First-principles data

With r2SCAN+rVV10, we obtain for the YMn2PN(100) surface in Cmcm, orthorhombic (5.4 Å thin film) a net spin moment of 1.25 Bohr magnetons per atom.